{"formula": "C3 Cr2 N1 Ti2", "sg": "#166", "xc": "r²SCAN+rVV10", "energy of formation [eV per atom]": -0.7}
{"formula": "Fr2 H4 Pt1", "sg": "#139", "xc": "r²SCAN+rVV10", "energy of formation [eV per atom]": -0.4}